DFT results

Compound & System & Theory & Remark & Result \\
\hline
silylated α-cristobalite SiO$_2$(101) (OSiMe3 coverage 2.4 nm⁻², OH coverage 2.4 nm⁻²) & band of the O-H stretch of OH bonded to Si (3 modes per cell), simulation cell of 1.6 nm² & rev-vdW-DF2 & one of several forms of this termination & average interatomic distance in the bonds that stretch 0.974 Å \\
β-Si3N4(0001) with 6.0 NH2 and 6.0 NH per nm² & band of the antisymmetric Si-N stretch of NH bonded to two Si (one mode per cell) at the reacting site before the step N-H* + MoCl5 → N-MoCl4* + HCl, 1.5 nm² cell & r2SCAN+rVV10 & - & average interatomic distance in the bonds that stretch 1.709 Å; k$_∥$ (Cartesian, interatomic, along the bond) 20.4 eV/Å² \\
H-terminated Si(100)-(2×1) (one H per dimer atom) & band of the symmetric N-C stretch of CH3 bonded to N (mixed with the rock of CH3 bonded to N; 2 modes per cell) at the reacting site after the step Si-H* + HfCp(NMe2)3 → Si-Hf(C5H5)(NMe2)2* + HNMe2, simulation cell of 1.2 nm² & rev-vdW-DF2 & the product may have lower forms & average interatomic distance in the bonds that stretch 1.457 Å \\
otherwise H-covered Ge(001)-2×1 & band of the symmetric Ge-H stretch of GeH3 bonded to Ge (one mode per cell) at the reacting site before the step GeH3* → GeH* + H2(g) (at the two atoms of one dimer (Ge-GeH3 and Ge-H)), 2.6 nm² cell & r2SCAN+rVV10 & - & average interatomic distance in the bonds that stretch 1.530 Å; k$_∥$ (Cartesian, interatomic, along the bond) 15.7 eV/Å² \\
hydroxylated ($\bar{1}$11)-oriented monoclinic HfO$_2$ surface with 2.3 × 10¹⁴ terminal and 2.3 × 10¹⁴ bridging OH per cm² & band of the O-H stretch of weakly hydrogen-bonded OH bonded to Hf (the lower in wavenumber of 2 such; one mode per cell) at the reacting site after the step O-H* + HfI4 → O-HfI3* + HI, simulation cell of 1.3 nm² & rev-vdW-DF2 & the product may have lower forms & average interatomic distance in the bonds that stretch 0.979 Å \\
hydroxylated α-Al$_2$O$_3$(0001) (15.3 bridging OH/nm²) & band of the O-H stretch of weakly hydrogen-bonded OH bonded to two Al (2 modes per cell) at the reacting site after the step O-H* + SiCl4 → O-SiCl3* + HCl, simulation cell of 1.4 nm² & r2SCAN+rVV10 & the product may have lower forms & average interatomic distance in the bonds that stretch 0.959 Å; k$_∥$ (Cartesian, interatomic, along the bond) 49.5 eV/Å²; H···Cl hydrogen-bond length 2.29 Å \\
clean Si0.5Ge0.5(001)-2×1 & band of the Si-H stretch of SiH bonded to two Ge and Si (one mode per cell) at the reacting site after the step SiH2Cl2(g) → SiHCl2* + H* (at the two atoms of one dimer (bare Si and bare Si)), 2.5 nm² cell & r2SCAN+rVV10 & the product may have lower forms & average interatomic distance in the bonds that stretch 1.492 Å; k$_∥$ (Cartesian, interatomic, along the bond) 16.2 eV/Å² \\
hydroxylated β-Ga$_2$O$_3$(010) (5.8 terminal OH/nm², 5.8 bridging OH/nm²) & band of the Ga-O stretch of OH bonded to Ga (the highest in wavenumber of 3 such; 4 modes per cell), simulation cell of 1.4 nm² & DFT (PBEsol) & - & average interatomic distance in the bonds that stretch 1.813 Å \\